Ba4 Ca1 Te5 (R-3m)
functional: r2SCAN+rVV10
hole eff. mass (ab plane): 0.91 m0
c-axis hole effective mass: 0.82 m0

B1 O3 Y1 (Cmcm)
functional: r²SCAN
c-axis hole effective mass: 0.95 m0
hole mass along the a-axis: 9.5 m0
b-axis hole effective mass: 14 m0

ZrSe2S (P21/m)
functional: r2SCAN+rVV10
b-axis hole effective mass: 0.20 m0
m_h* at 16° from [101]: 2.6 m0
m_h* at 14° from [10−1]: 3.8 m0

alpha-CrO(OH) (R3m)
functional: r2SCAN+U+rVV10
hole eff. mass (ab plane): 2.2 m0
c-axis hole effective mass: 2.0 m0

Ba1 F8 Mg2 (C2/m)
functional: r²SCAN
hole effective mass at 8° from the normal to the bc plane: 2.0 m0
hole effective mass at 8 degrees from the crystallographic c direction: 8.9 m0

C22H14F2 (P-1)
functional: r2SCAN+rVV10
hole effective mass m_h* at 16° from [100]: 10 m0
hole mass m_h at 16° off the b-axis: 21 m0
hole effective mass at 13° from the normal to the ab plane: 30 m0

rhombohedral perovskite BiAlO3
functional: r²SCAN
hole eff. mass (ab plane): 2.6 m0
c-axis hole effective mass: 3.5 m0

LaTeCl (Pnma)
functional: r2SCAN+rVV10
c-axis hole effective mass: 0.50 m0
b-axis hole effective mass: 1.1 m0
hole mass along the a-axis: 3.0 m0

Ce1 Cu2 Se4 Tl2 (C2/m)
functional: r2SCAN+rVV10
b-axis hole effective mass: 0.63 m0
m_h* at 12° from [10−1]: 7.8 m0
m_h* at 24° from [101]: 16 m0

Cu1 Na3 Se4 Sn1 (P2_1/c)
functional: r2SCAN+rVV10
hole effective mass at 9 degrees from the crystallographic c direction: 1.4 m0
b-axis hole effective mass: 3.8 m0
hole effective mass at 9° from the normal to the bc plane: 8.1 m0

C2H6N4S (C2/c)
functional: r2SCAN+rVV10
b-axis hole effective mass: 7.5 m0
hole effective mass m_h* at 6° from [100]: 9.0 m0
hole effective mass at 6° from the normal to the ab plane: 25 m0

K5AgI4 (I4/mmm)
functional: r2SCAN+rVV10
hole eff. mass (ab plane): 1.9 m0